Crystal	Space group	Method	Result
BaIr2F12	P-1, triclinic	r2SCAN+rVV10	monolayer electron affinity 7.64 eV; single-layer thickness (outermost atoms, center to center) 7.62 angstrom; interlayer d-spacing of the bulk 8.49 angstrom; shortest distance between atoms in adjacent layers 2.77 angstrom
BiCuP2Se6	P-31c, trigonal	r2SCAN+rVV10	monolayer electron affinity 4.07 eV; single-layer thickness (outermost atoms, center to center) 3.45 angstrom; monolayer strain on release from the crystal 0.0 %; interlayer d-spacing of the bulk 6.65 angstrom; shortest distance between atoms in adjacent layers 3.80 angstrom